Calculated properties

- cobalt nickel germanide (CoNi3Ge2) (P4mm), +2.4% biaxial strain in the (001) plane: r2SCAN 589 nm reflectivity 57.52 %, RI at 589 nm 3.222, extinction coefficient at 589 nm 3.538, RI at 193 nm 1.371, extinction coefficient at 193 nm 2.018
- ordered Hf0.75Ti0.25Se2 (R-3m): LDA 589 nm reflectivity 38.73 %, RI at 589 nm 2.465, extinction coefficient at 589 nm 2.022, RI at 193 nm 1.883, extinction coefficient at 193 nm 1.904